Computed values

1. tetragonal MgHf₄Zr₅ [P4/mmm], neutral N interstitial (Nᵢ), simulation box of 40 atoms: r2SCAN+SOC density of states within about 0.4 eV of the Fermi level 1.120 states/eV per atom
2. hexagonal BaTaSe₃ [P6₃/mmc]: GAM (remark: doubtful: it includes the strain energy of another functional's geometry) formation energy -0.9 eV per atom
3. monoclinic MnPt₅ [C2/m]: PBEsol (remark: not the ground state) bulk modulus 254 GPa
4. tetragonal ScCuGa₂ [P4/mmm], Ti substituting for Sc (TiSc), 1 of 8 replaced: r²SCAN density of states within about 0.4 eV of the Fermi level 0.452 states/eV per atom
5. (101̄0)-oriented rhombohedral VMoF₆ surface [R3̄], 7.4 Å thick film: LDA+U ionization potential 6.1 eV
6. (100)-oriented tetragonal Ag₃Sn surface [I4/mmm], 4.2 Å thick film: HSE06 (remark: doubtful: it includes the strain energy of another functional's geometry) surface energy 0.7 J/m²
7. triclinic Ga₅AlP₅As [P1]: r²SCAN lattice constant a 3.873 Å, lattice constant b 6.819 Å, lattice constant c 10.25 Å
8. BaGa4O7 [Pmn21]: HSE06 (remark: doubtful: it includes the strain energy of another functional's geometry) formation energy -2.2 eV per atom
9. tetragonal ScRh₂CoB [P4/mmm]: LDA density of states within about 0.4 eV of the Fermi level 0.711 states/eV per atom, spin polarisation near the Fermi level -34.99 %, largest spin moment on one atom 0.697 μB
10. (010)-oriented orthorhombic lithium aluminum selenide surface [Pna2₁], 16.5 Å thick film: HSEsol electron affinity 3.0 eV
11. Ti2Rh [I4/mmm]: LDA (remark: doubtful: it includes the strain energy of another functional's geometry) formation energy -0.6 eV per atom
12. Sc4Ni2ZnGa [R-3m], Pt substituting for Ni, 1 in 8: r²SCAN density of states within about 0.4 eV of the Fermi level 0.628 states/eV per atom
13. monoclinic RhCuSe₄ [P2/m], Mn substituting for Cu (MnCu), 1 of 4 replaced: WC density of states within about 0.4 eV of the Fermi level 0.331 states/eV per atom, spin polarisation near the Fermi level 1.17 %, net spin moment of the cell 2.981 μB, largest spin moment on one atom 3.374 μB
14. orthorhombic RbZnAuTe₂ [Cmme]: r²SCAN hole mass (harmonic mean over directions) 0.560 m_e
15. TaVMn2Co4 [P4/mmm]: r²SCAN net magnetic moment 1.5 μB per atom
16. LaVOSe2 [C2/m], (010) surface, 5.8 Å film: PBEsol net magnetic moment 0.3 μB per atom